Simulation summary

crystal  case  method  surface deformation energy [eV]  deformation energy of the adsorbate [eV]  adsorbate-surface interaction energy relative to the deformed fragments [eV]  change in nonlocal dispersion energy on adsorption [eV]  ΔE_ZPE on adsorption [eV]  highest harmonic wavenumber of the adsorbate [cm-1]
N2 adsorbed on α-cristobalite SiO2(101) with 4.9 Si-CH3 per nm²  coverage 0.61 per nm², intact  r2SCAN+rVV10  0.00  0.00  -0.10  -0.08  0.01  2428